Computed values

With HISS, we obtain for Pb3SnSe2S2 in C2/m a Pb$_3$SnS$_4$–Pb$_3$SnSe$_4$ mixing energy (C2/m endmembers as reference) of 8.053 meV per atom.
With WC, we obtain for Pb$_3$SnSe$_3$S in Cm (remark: doubtful: it includes the strain energy of another functional's geometry) a Pb$_3$SnS$_4$–Pb$_3$SnSe$_4$ mixing energy (C2/m endmembers as reference) of 5.980 meV per atom.